{"formula": "wurtzite AlN", "sg": "P63mc", "case": "B on Al's site next to C on N's site, in its lowest form at each charge", "xc": "DD-r2SCAN", "remark": "not checked against measurements", "relaxation volume (charge 0) [Å³]": -6.2, "slope of the formation energy with tensile biaxial strain in the (001) plane (charge 0) [meV/%]": 83, "slope of the formation energy with tensile strain under uniaxial stress along [100] (charge 0, minimum over orientations) [meV/%]": 24, "slope of the formation energy with tensile strain under uniaxial stress along [100] (charge 0, maximum over orientations) [meV/%]": 35}
{"formula": "zircon-type ZrSiO4", "case": "v_Si-v_O, most stable configuration of each charge state", "xc": "hybrid DFT (HSE06)", "remark": "not checked against measurements", "relaxation volume (charge -3, Fermi level at the valence band top) [Å³]": 9.5, "relaxation volume (charge -3, Fermi level at the conduction band bottom) [Å³]": -3.8}